Q: What does DFT-HSE06 give for trigonal Sr2CdI6 [P-31m, trigonal]?
A: The theoretical min. direct gap is 3.41 eV.